compound	symmetry	system	theory	remark	result
reaction TiCpCl3* → Ti(cyclo[CCHCHCHCH])Cl3* + H* on Si-terminated C54-TiSi2(111)	-	-	RPBE//rev-vdW-DF2	the reactant is unbound in this method, so this means little	reaction barrier measured from the adsorbed reactant 1.36 eV
CH2CO(a) → CH2C(a) + O(a) on the Ru(10-15) facet	-	-	optB88-vdW//rev-vdW-DF2	the same calculation in rev-vdW-DF2 missed its lab check	reaction barrier measured from the adsorbed reactant 0.43 eV; transition-state energy relative to the gas-phase reactant -1.85 eV
amorphous InGaZnO4 with 6.9 OH per nm²	-	surface Ga atom (bonded to 3 O, and to O of the adsorbate; 1.1 Å below the adsorbate-free surface's top heavy atom) beside the adsorbed product of the step O-GaEt2* + H2O → O-GaEt(OH)* + C2H6 (earlier: GaEt3 binds at O-H and loses Et as C2H6), coverage 0.86 per nm²	r2SCAN ΔSCF on r2SCAN+rVV10 geometries	its lab check passed, but had no case like this; one small patch, and a learned potential made the glass; the surface is metastable, as it has a lower form; its calibration, in a metal, may not carry over; the product may have lower forms	gallium 2p3/2 ionisation energy referred to the adsorbate-free surface's vacuum level after calibration against a single measured line 1122.54 eV
ThCr2Si2-type Ru2BaAs2	-	r2SCAN-optimized geometry	r2SCAN + SOC + Boltzmann transport with a constant mean free path	the same calculation in r2SCAN missed its lab check	ordinary RH at 295 K (H ∥ a, low-field limit, negative if electron-like) 5.84 ×10⁻¹⁰ m³/C; low-field ordinary RH (295 K, H ∥ c) -3.77 ×10⁻¹⁰ m³/C; directional mean of the ordinary Hall coefficient for ωcτ ≪ 1 at 295 K (RH < 0 for electrons) 2.64 ×10⁻¹⁰ m³/C
LaPd3S4	Pm-3n	r2SCAN structure	LAK + Boltzmann transport with a constant mean free path	not checked against measurements	transverse orbital magnetoresistance ratio averaged over three axes for field times mean free path of 100 T nm 3.1 %; transverse orbital magnetoresistance ratio averaged over three axes for field times mean free path of 1000 T nm 71 %; longitudinal Lorentz-force magnetoresistance Δρ/ρ0 (three-axis mean, B × mean free path = 100 T nm) 1.7 %; longitudinal Lorentz-force magnetoresistance Δρ/ρ0 (three-axis mean, B × mean free path = 1000 T nm) 17 %
HfCp2Cl2 adsorbed on amorphous SiO2 with 2.1 OSiMe3 and 2.1 OH per nm²	-	molecularly adsorbed at 0.69 per nm²	RPBE-D3//r2SCAN+rVV10	not checked against measurements; one small patch, and a learned potential made the glass; the surface is metastable, as it has a lower form	E_slab+ads − E_slab − E_ads,free -0.86 eV
random fcc Cu0.917Mg0.083 alloy with an intrinsic stacking fault on (111)	-	segregation-free	RPBE on r2SCAN geometries	the same calculation in r2SCAN missed its lab check	stacking fault energy 23.0 mJ/m²
CuCl2 bulk phase	C2/m	etch reaction CuCl2(s) + NH3(g) → CuCl2(NH3)(g)	rev-vdW-DF2//r2SCAN+rVV10	only r2SCAN+rVV10 has a lab check's verdict	energy change of the overall reaction per etched atom 0.50 eV